Calculated properties

| compound | space group | case | method | remark | result |
|---|---|---|---|---|---|
| Cs2TaBr2I4 | C2/m | (110) slab, 19.3 Å slab | vdW-DF2 | doubtful: it includes the strain energy of another functional's geometry | surface energy per unit area 0.13 J/m^2 |
| Ti5TaRu6 | Immm | (001) slab, 13.0 Å slab | r²SCAN+SOC | - | density of states within about 0.2 eV of the Fermi energy 0.581 states/eV per atom |
| Ti7Co6 | R-3m | (10-11) slab, 8.3 Å slab | HSE06 hybrid DFT | doubtful: it includes the strain energy of another functional's geometry | surface energy per unit area 2.61 J/m^2 |
| Ti2NbIn | Fm-3m | - | HSE12s | - | density of states within about 0.4 eV of the Fermi energy 0.744 states/eV per atom |
| Lu4Ru7Ge6 | Im-3m | V_Lu^0, vs. pure elements, 34 atoms/cell | DFT (PBEsol) | - | E_form 4.50 eV |
| AgGa6Sn | P4/mmm | V_Sn^0, 32-atom simulation cell | r²SCAN+rVV10 | - | density of states within about 0.4 eV of the Fermi energy 0.371 states/eV per atom |
| Pd2PTe3 | P-3m1 | - | r²SCAN+D3(BJ)-ATM | - | average volume per atom 22.7 Å³/atom |
| La2ScPt3Si4 | P-4m2 | neutral Sc-on-Pt antisite (5-fold site), 30-atom cell, from the pure elements | optB88-vdW | doubtful: it includes the strain energy of another functional's geometry | E_form 2.81 eV |
| CaCoOS | Cmc21 | neutral Co interstitial, 32-atom cell, from the pure elements | DFT (PBEsol) | - | E_form 1.78 eV |
| Hf2ZrNb2S10 | P3m1 | - | r²SCAN+D3(BJ) | - | density of states within about 0.4 eV of the Fermi energy 0.305 states/eV per atom |
| thortveitite-type indium disilicate | - | W_Si, site fraction 1/6 | r2SCAN meta-GGA | - | lattice parameter along the a axis 6.620 Å; unit-cell parameter b 8.719 Å; unit-cell edge length c 4.853 Å; mean dopant-site bond length (CN = 4) 1.882 Å; relative change in mean atomic volume 3.736 % |
| CeNiSb2 | P4/nmm | V_Ce^0, 32-atom simulation cell | DFT (PBEsol) | - | density of states within about 0.4 eV of the Fermi energy 1.933 states/eV per atom |
| PtV2Te6 | - | As substituting for Te (next to 1 Pt and 2 V) in a sheet, 1 in 18 | r2SCAN meta-GGA | - | energy of substitution 0.69 eV |
| LaSnO2Br | Fmm2 | - | r2SCAN meta-GGA | - | average volume per atom 19.9 Å³/atom |
| BaSi2 | P4332 | Al substituting for Si, 1 in 32 | DFT-LDA | doubtful: the moment doesn't fit the electron count, so bands are partly filled on this k-mesh | total spin magnetic moment of the cell 0.540 μB; largest atomic spin magnetic moment 0.093 μB |
| Zn3Mo2O9 | P21/m | substitutional vanadium impurity at the Zn site (site 2 of 3), site fraction 1/6 | DFT (PBEsol) | - | computed widest gap in the density of states around EF 2.050 eV; computed E_gap (HOMO-LUMO) 0.422 eV |